Simulation summary

The reaction O-H* + LaCp3 → O-La(C5H5)2* + CpH (first ligand exchange) on SiO2(101) (α-cristobalite, 4.9 single silanols/nm²) (simulation cell of area 1.63 nm²) was studied in r²SCAN+rVV10, where its length of the new La-O bond in the product equals 2.18 Å.